Ga₄InAlP₄Sb₂ (P1); LDA (remark: doubtful: it includes the strain energy of another functional's geometry); energy of mixing ΔE_mix (reference states: InGa₂P₂Sb and AlGa₂P₂Sb, both in space group Cm) 1.732 meV per atom